First-principles data

crystal, space group, system, theory, density of states within about 0.2 eV of the Fermi level [states/eV per atom], energy relative to the unstrained cell [meV/atom], "mean in-plane stress, positive in tension [GPa]"
WZnAl₂, I4̄m2, +1% (001) biaxial strain, r²SCAN, 0.125, 3.331, 3.595